Computed values

According to r²SCAN, PdTe5 [P2/m, no. 10] has a computed band gap of 0.00 eV.
At the HSE06 level, Cu2IBr [Pnma, no. 62] shows a computed band gap of 2.72 eV.
According to HSE06, RbCdSb [P6_3/mmc, no. 194] has a computed band gap of 0.75 eV.
At the HSE06 level, NiTeO4 [Cmmm, no. 65] shows a computed band gap of 2.12 eV.
At the GGA-PBEsol level, ZrNiAl5 [P4/mmm, no. 123] shows a computed band gap of 0.00 eV.
At the HSE06 level, Zr(SeO3)F2 [Pnma, no. 62] shows a computed band gap of 5.48 eV.
According to DD-r2SCANH with spin-orbit coupling, Ag2TaVO6 [R3, no. 146] has a computed band gap of 2.67 eV.
According to HSE06, Pb2SeI2 [P-3m1] has a computed band gap of 1.86 eV.
According to HSE06, GaTeBr [P3m1, no. 156] has a computed band gap of 2.55 eV.
At the DD-r2SCANH with spin-orbit coupling level, NaCuCO3 [P2_1/m, no. 11] shows a computed band gap of 4.31 eV.
According to r²SCAN, La(CN2)F [Cmcm, no. 63] has a computed band gap of 3.13 eV.
At the HSE06 level, lithium hexafluoroarsenate (LiAsF6) [R-3, no. 148] shows a computed band gap of 8.41 eV.
According to DD-r2SCANH with spin-orbit coupling, MoP2Se2 [P6_3/mmc, no. 194] has a computed band gap of 1.12 eV.
According to HSE06, Bi2(IO3)3(IO4) [P2_12_12_1, no. 19] has a computed band gap of 4.46 eV.
At the DD-RSH-CAM with spin-orbit coupling level, BaZnPF [P4/nmm] shows a computed band gap of 1.73 eV.
According to r²SCAN, Sr3TiNb2O10 [Cmcm, no. 63] has a computed band gap of 1.98 eV.